IrPdO₄ (#65), +0.75% biaxial strain in the (001) plane by LDA+SOC => D(E) averaged from about 0.2 eV below to about 0.2 eV above EF 0.796 states/eV per atom, maximum atom-resolved spin moment 0.000 Bohr magnetons
V₃C (#63) by GGA-PBEsol => D(E) averaged from about 0.2 eV below to about 0.2 eV above EF 0.529 states/eV per atom, shear modulus (VRH average) 143.5 GPa, Hill Young's modulus EH 364.5 GPa, ν_VRH 0.270, longitudinal sound velocity vl (polycrystalline) 8.365 km/s, polycrystalline transverse sound velocity 4.695 km/s
MgTiTa (#129) by HSE12s => D(E) averaged from about 0.2 eV below to about 0.2 eV above EF 0.643 states/eV per atom
CaLa₂CrO₆ (#148) by DFT-LDA => D(E) averaged from about 0.2 eV below to about 0.2 eV above EF 0.587 states/eV per atom, spin polarisation of the electronic states near the Fermi level 100 %, maximum atom-resolved spin moment 1.843 Bohr magnetons
W₃TiCN₃ (#99), on the lattice of Hf3TiCN3 by DFT-LDA => D(E) averaged from about 0.2 eV below to about 0.2 eV above EF 0.522 states/eV per atom
InBPSb (#160) by MS2 => D(E) averaged from about 0.2 eV below to about 0.2 eV above EF 0.217 states/eV per atom
Zr₄AgGa (#97), -2.4% uniaxial strain along [100], other dimensions held by DFT-LDA => D(E) averaged from about 0.2 eV below to about 0.2 eV above EF 1.129 states/eV per atom
V₂Pt₃Zn (#123), -0.75% uniaxial strain along [001] by HSE => D(E) averaged from about 0.2 eV below to about 0.2 eV above EF 0.355 states/eV per atom, E(ε) − E(0) 0.649 meV atom⁻¹, uniaxial normal stress (compression negative) -2.334 GPa